Simulation summary

formula  space group  system  method  result
YZrP2  R-3m  (10-10) surface, 11.0 Å thick film  r²SCAN  density of states within about 0.2 eV of the Fermi level 0.490 states/eV per atom
Y5SiSe4  I4/m  (100) surface, 18.1 Å thick film  HSE  density of states within about 0.2 eV of the Fermi level 0.319 states/eV per atom
Ti2RuCoSi2  Pmn2_1  (100) surface, 3.8 Å thick film  r2SCAN+rVV10  density of states within about 0.2 eV of the Fermi level 0.750 states/eV per atom
Sc4Ag2ZnGa  R-3m  (11-20) surface, 7.1 Å thick film  HISS  density of states within about 0.2 eV of the Fermi level 0.623 states/eV per atom
Fe4Rh5Zn  P4/mmm  -  GGA-PBEsol  density of states within about 0.2 eV of the Fermi level 0.723 states/eV per atom; spin polarisation near the Fermi level -62.85 %; largest spin moment on one atom 3.209 μB
Ti2Sn  Cmcm  (001) surface, 11.1 Å thick film  BEEF-vdW  density of states within about 0.2 eV of the Fermi level 1.528 states/eV per atom
Zr6C5O  C2/m  (010) surface, 9.9 Å thick film  HSE  density of states within about 0.2 eV of the Fermi level 0.295 states/eV per atom
SrAg2Al2  I4/mmm  -  r2SCAN+SOC  density of states within about 0.2 eV of the Fermi level 0.458 states/eV per atom